Simulation summary

| Formula | Symmetry | Theory | Result |
|---|---|---|---|
| Sc-Mg-Cu-Ga compound ScMgCu<sub>2</sub>Ga<sub>2</sub> | P-3m1 | r²SCAN | ΔE<sub>f</sub> -0.38 eV/atom |
| AgCu<sub>2</sub>CoF<sub>8</sub> (silver copper cobalt fluoride) | C2 | r2SCAN+U+rVV10 | calculated energy gap 0.27 eV |
| Cu2FeF9 | P-3m1 | r2SCAN+U | shear modulus 56.1 GPa; E-modulus 145 GPa; Poisson's coefficient ν 0.29; D<sub>calc</sub> 3.67 g/cm^3; hydrostatic bulk modulus 116 GPa; universal anisotropy index (5G_V/G<sub>R</sub> + K<sub>V</sub>/K<sub>R</sub> − 6) 2.7 |
| La3Ir7Zn2 | R-3m | r²SCAN | shortest Ir–Zn distance 2.58 Å; d<sub>NN</sub>(Ir–Ir) 2.68 Å; shortest La–Ir distance 3.11 Å; shortest La–Zn distance 3.16 Å |
| Sr-Mg-Rh-Zn compound SrMgRhZn | R3m | r²SCAN | reflectance at a wavelength of 450 nm 59 %; reflectance at a wavelength of 550 nm 57 %; reflectance at a wavelength of 633 nm 57 %; reflectance at a wavelength of 650 nm 57 % |
| Ho-Pt-In compound HoPtIn | P-62m | r²SCAN | Bader partial charge averaged over Ho sites 1.65 e; Bader partial charge averaged over Pt sites -1.76 e; Bader partial charge averaged over In sites 0.12 e |
| Ni(NH<sub>3</sub>)<sub>6</sub>(I<sub>3</sub>)<sub>2</sub> | C2/c | r2SCAN+U+rVV10 | Ni 3d orbital occupancy per atom 8.3; centre of gravity of the occupied Ni 3d states with respect to the top of the valence band -2.47 eV; N 2p orbital occupancy per atom 4.3; centre of gravity of the occupied N 2p states with respect to the top of the valence band -5.77 eV; H 1s orbital occupancy per atom 0.5; centre of gravity of the occupied H 1s states with respect to the top of the valence band -7.05 eV |
| Hf-Fe-Co compound Hf<sub>6</sub>FeCo<sub>5</sub> | Immm | r²SCAN | net spin moment 0.42 μB/atom |
| hcp Er | - | r²SCAN | ε<sub>2</sub> at 3 eV excluding the intraband (Drude) term 13; ε<sub>2</sub> at 5 eV excluding the intraband (Drude) term 3.2 |
| Pd3Pt4Al2 | C2/m | r²SCAN | ρλ product along the least favorable axis 15.4 ×10⁻¹⁶ Ω m² |
| K<sub>2</sub>SrUTe<sub>4</sub> (potassium strontium uranium telluride) | P2/m | r2SCAN+rVV10 | U atomic magnetic moment μ(U) 2.17 μB |
| Ca-Cu-Ga compound Ca<sub>2</sub>Cu<sub>3</sub>Ga<sub>6</sub> | P-62m | r²SCAN | width of the hyperbolic region 0.00 eV; average interband dielectric loss factor ε″ over the 800–2500 nm band 54 |
| Hf<sub>4</sub>GaSi<sub>3</sub> (hafnium gallium silicide) | Pmm2 | r²SCAN | Si 3p orbital occupancy per atom 2.9; barycentre of the filled part of the Si 3p band referenced to the Fermi energy -3.90 eV |
| La2Rh3AuSn4 | P-4m2 | r²SCAN | width of the hyperbolic region 0.00 eV; average interband dielectric loss factor ε″ over the 800–2500 nm band 31 |
| Ca-Mg-Al compound Ca<sub>4</sub>MgAl<sub>2</sub> | R-3m | r²SCAN | ΔE<sub>f</sub> -0.14 eV/atom |
| Cu-Au compound Cu<sub>3</sub>Au<sub>5</sub> | P4/mmm | r²SCAN | colour parameter L* 82; a* coordinate in CIELAB color space 3; CIELAB b* 11; C* 11 |
| Ti3Pt2Ga | P4/mmm | r²SCAN | total DOS at the Fermi energy calculated with SOC 0.54 per eV per atom |
| La2Pt3SnSi4 | P-4m2 | r²SCAN | real part of the dielectric function at 633 nm 4.2; imaginary permittivity ε″ at 633 nm 17 |
| Y-Ru-Ga compound YRuGa<sub>4</sub> | Pmma | r²SCAN | bulk modulus K 106 GPa |
| TaOBrCl<sub>2</sub> | C2/m | r2SCAN+rVV10 | energy above the ground-state hull 0.0 meV per atom; atomization energy per atom 5.00 eV/atom; D<sub>calc</sub> 4.89 g/cm^3; formation enthalpy with spin-orbit coupling -1.937 eV/atom |
| ordered ZrRhCuIn<sub>0.5</sub>Al<sub>0.5</sub> | P-4m2 | r²SCAN | reflectance trough wavelength 640 nm; reflectance R(λ<sub>dip</sub>) 37 % |
| CrO<sub>3</sub> (chromium oxide) | P2<sub>1</sub>/c | r2SCAN+rVV10 | bulk modulus K 12 GPa |
| Ca-Ag-Ga compound Ca<sub>6</sub>Ag<sub>2</sub>Ga | Fmmm | r²SCAN | electric field gradient V<sub>zz</sub> at Ag -1.14 ×10²¹ V/m²; EFG asymmetry (Ag) 0.41; electric field gradient V<sub>zz</sub> at Ga 0.47 ×10²¹ V/m²; EFG asymmetry (Ga) 0.67; Ga quadrupolar coupling constant C<sub>Q</sub> (absolute value) 1.96 MHz; highest pure quadrupole resonance frequency of gallium 1.05 MHz |
| BaAu<sub>2</sub>SnSe<sub>4</sub> (barium gold tin selenide) | I222 | r2SCAN+rVV10 | Sn 5p orbital occupancy per atom 2.1; Se 4p orbital occupancy per atom 4.7; centre of gravity of the occupied Se 4p states with respect to the top of the valence band -3.23 eV |